Crystal; Space group; System; Theory; Formation energy [eV]
RbTlC2O6; R-3; neutral Rb vacancy, 40-atom cell, from the pure elements; PET-OMat-S (machine-learned potential); 4.39
Fe₆B₂Si; Immm; neutral antisite silicon on the boron sublattice (Si_B) (9-fold site), 36-atom cell, μ_i = μ_i(pure element); SevenNet-0 (machine-learned potential); 1.30